DFT results

V$_6$SnGe (#200), ε$_{biax}$ = +3% in the (001) plane
functional: GGA-PBE
mass density: 6.918 g/cm³
average nearest-neighbour interatomic distance: 2.437 angstrom
minimum distance from V to its nearest neighbors: 2.275 angstrom
longest V bond length in the first coordination shell: 3.069 angstrom
perpendicular strain ε$_⊥$ along the (001) normal: -2.472 %

WReS$_2$Se$_2$ (#187)
functional: PBE+D3(BJ)
mass density: 8.738 g/cm³
average nearest-neighbour interatomic distance: 2.463 angstrom
length of lattice vector a: 3.265 angstrom
c: 12.19 angstrom
mean W-site bond distance (CN = 6): 2.534 angstrom

B2 RhAl (Pm-3m)
functional: GGA-PBE
mass density: 7.978 g/cm³
average nearest-neighbour interatomic distance: 2.599 angstrom
length of lattice vector a: 3.001 angstrom
mean Al-site bond distance (CN = 8): 2.599 angstrom
lab value: density 8.1 g/cm³ (X-ray), a = 2.986 Å (CsCl type)

α-quartz SiO2 (P3221)
functional: GGA-PBEsol
mass density: 2.588 g/cm³
average nearest-neighbour interatomic distance: 1.630 angstrom
length of lattice vector a: 4.950 angstrom
c: 5.451 angstrom
shortest distance between silicon and a neighbouring atom: 1.630 angstrom
lab value: density 2.65 g/cm³ (α-quartz (low quartz)), a = 4.903, c = 5.393 Å (quartz)